Calculated properties

r2SCAN+rVV10 predicts that the reaction P(SiH3)3(g) + Cl* → P(SiH3)2* + SiH3Cl(g) (exchange with a surface group; the two bonds swap partners) at a surface Ge atom next to Si on chlorine-terminated Si(001)-2×1 surface (2.36 nm² cell) has a zero-point vibrational energy (ZPVE) correction to the barrier height, measured from the adsorbed state of 0.07 eV, a zero-point vibrational energy (ZPVE) correction to the TS energy, relative to the separated reactants of 0.08 eV, a zero-point energy correction to the adsorption energy before reaction of 0.02 eV and a ΔE_ZPE of the overall reaction, from separated reactants to separated products of 0.04 eV.